At the the free ion's multiplets level, NdHBr2 (space group P63/mmc) shows a free f ion's effective moment at 300 K of 3.7 μB. According to the free ion's multiplets, GdNiSi$_{3}$ (space group Cmmm, #65) has a free f ion's effective moment at 300 K of 7.9 μB. According to the free ion's multiplets, Sm2PdAs2 (space group P63/mmc) has a free f ion's effective moment at 300 K of 1.6 μB.